DFT (r2SCAN) predicts that Cl(O)-Nb(Zr) in monoclinic ZrO₂ (q = -2, 3-fold coordinated O site, host O–Zr bond lengths 2.05–2.16 Å) has a Zr Bader charge (one atom, 4.0 Å from the defect center) of 2.54 e, a Zr Bader charge (one atom, 4.1 Å from the defect center) of 2.50 e, an O Bader charge (one atom, 4.5 Å from the defect center) of -1.36 e and an O Bader charge (one atom, 4.7 Å from the defect center) of -1.36 e.